ZrB$_{12}$ (001) (space group Fm-3m, no. 225), slab thickness = 11.1 Å by DFT (PBEsol) => mean NN distance 1.745 Å, film thickness measured between the outermost atomic centers 9.726 Å, separation of the closest pair of atoms 1.639 Å
KTiZr$_2$O$_6$ (space group Amm2, no. 38) by MACE-MPA-0 (machine-learned potential) (remark: doubtful: it relaxed to a cell whose proportions differ from the given one's by over 8%) => E$_{form}$ -2.96 eV per atom
CaMn5S6 (space group C2/m), (100) surface, 16.6 Å film by DFT (LDA) (remark: not the ground state) => net magnetization 1.94 μ_B/atom
ordered W$_{0.5}$Mo$_{0.5}$N (11-20) (space group P3m1, no. 156), slab thickness = 8.8 Å by DFT (PBEsol) => calculated bandgap 0.00 eV
SnSi2Ge3 (space group I-4m2) by DFT (PBEsol) => calculated energy of the lowest unoccupied state relative to the highest occupied state 0.155 eV
HfNbS$_4$ (space group P-3m1, no. 164) by rVV10 => average DOS within approximately ±0.4 eV of the Fermi level 0.354 states/eV per atom
FePtNi$_6$ (space group P4/mmm, no. 123), Ir$_\text{Pt}$ center, sublattice concentration 1/4 by DFT (PBE) => average DOS within approximately ±0.4 eV of the Fermi level 1.213 states/eV per atom, spin polarisation near the Fermi level -49.66 %, total spin moment per cell 28.58 μ_B, maximum atom-resolved spin moment 2.892 μ_B
Cr$_2$VO$_4$ (space group Fd-3m, no. 227), neutral Va$_\text{V}$ center, 28-atom simulation cell by DFT (PBEsol) => average DOS within approximately ±0.4 eV of the Fermi level 0.306 states/eV per atom, spin polarisation near the Fermi level 58.69 %, total spin moment per cell 30.53 μ_B, maximum atom-resolved spin moment 2.909 μ_B
Nb2VN3 (space group P-6m2), Ta substituting for Nb (site 1 of 2), 8.33% Ta by optB88-vdW => average DOS within approximately ±0.4 eV of the Fermi level 0.203 states/eV per atom
beta-SiC by DFT (PBE) => calculated bandgap 1.37 eV; vs lab value: band gap = 2.3 eV (β, sphalerite, 298 K)
MoP (11-20) (space group P-6m2, no. 187), slab thickness = 9.6 Å by MACE-MPA-0 (machine-learned potential) => surface energy 2.25 J/m^2
ordered Ga$_{0.5}$Al$_{1.5}$O$_3$ (space group R3, no. 146), neutral O$_\text{i}$ center, 40-atom cell, μ$_i$ = μ$_i$(pure element) by MACE-MPA-0 (machine-learned potential) => formation enthalpy 3.49 eV
NiCo$_2$S$_4$ (space group I4$_1$/amd, no. 141), Pt$_\text{Ni}$ center, sublattice concentration 1/4 by DFT (PBEsol) => average DOS within approximately ±0.4 eV of the Fermi level 0.512 states/eV per atom
wurtzite MgTe (space group P6$_3$mc, no. 186) by HSE06@PBE => calculated bandgap 3.14 eV; vs lab value: band gap = 3.49 eV (β, wurtzite, direct)
TaMo (010) (space group Cmmm, no. 65), slab thickness = 9.3 Å by DFT (LDA) => work function Φ 4.49 eV
RbBSe$_3$ (010) (space group P2$_1$/c, no. 14), slab thickness = 12.3 Å by DFT (PBEsol) => surface energy 0.12 J/m^2